Formula	Space group	System	Functional	Magnetic moment on the Mo atom [Bohr magnetons]
elemental rhodium	Fm3̄m, #225	molybdenum impurity atom on the (111) facet, Mo adsorbed at a threefold hcp site on the terrace, one every 8.0 Å along the step direction, unreconstructed (332) vicinal with 12.3 Å wide terraces and close-packed type-B steps (triangular microfacets)	RPBE on rescaled PBEsol geometries	0.0
gold	Fm3̄m, #225	substitutional molybdenum	RPBE on r2SCAN geometries	2.02